DFT results

| Formula | Symmetry | Case | Theory | Remark | Result |
|---|---|---|---|---|---|
| CsKPb₂O₃ | C2, monoclinic | - | MACE-MPA-0 (machine-learned potential) | - | ΔEf -1.35 eV/atom |
| CaLa2InS | P4/mmm | - | MS0 | - | volume 32.5 Å^3/atom |
| NaKTe | P6̄2m, hexagonal | - | PBEsol | - | density 2.941 g/cc; nearest-neighbor distance averaged over all atoms 3.382 Å; cell parameter a 8.732 Å; c lattice constant 4.866 Å; mean distance between the potassium site and the 12 closest atoms 3.707 Å |
| In6PSb3As2 | C2 | - | PET-MAD-S 1.6 (machine-learned potential) | - | speed of sound (longitudinal, polycrystalline) 3.810 km/s; speed of sound (shear waves, polycrystal) 2.024 km/s; Debye temperature from elastic constants 214.4 K |
| Ru₆ZnGaSn₄ | P6/mmm, hexagonal | - | r2SCAN | - | net spin moment 0.55 μB/atom |
| RbMgBi | P4/nmm, tetragonal | (110) plane strained biaxially by -0.75% | B1WC | - | theoretical smallest direct gap 1.217 eV; energy difference ΔE with respect to the unstrained lattice 0.668 meV atom⁻¹; average of the two in-plane principal stresses (tension taken as positive) -0.354 GPa |
| W₃SnS₇Se | P3m1, trigonal | - | rVV10 | - | lowest Γ-point phonon frequency excluding acoustic modes (imaginary reported as negative) 11.68 1/cm |
| BeHgMnSe₃ | Imm2, orthorhombic | - | r2SCAN | not the ground state | ΔEf -0.64 eV/atom |
| WMoSn | I4/mmm, tetragonal | at 3 GPa | r2SCAN | - | DOS near EF (about ±0.2 eV) 0.279 states/eV per atom |
| kesterite Ag₂ZnSiS₄ | - | uniaxially strained by +1.6% along [110], zero transverse strain | PET-OMat-S (machine-learned potential) | - | energy difference ΔE with respect to the unstrained lattice 1.583 meV atom⁻¹; σ_uniaxial (tensile > 0) 1.483 GPa |
| Ti2SnN | P63/mmc | - | r2SCAN | - | volume 14.5 Å^3/atom |
| BaCaRh2Ge2 | P4mm | - | PBEsol | - | bulk resistivity × MFP, basal plane 22.52 10⁻¹⁶ Ω m²; ρ × λ parallel to the c axis 15.60 10⁻¹⁶ Ω m²; isotropic Poisson ratio (VRH) 0.204; speed of sound (longitudinal, polycrystalline) 3.463 km/s; speed of sound (shear waves, polycrystal) 2.112 km/s; Debye temperature from elastic constants 243.7 K |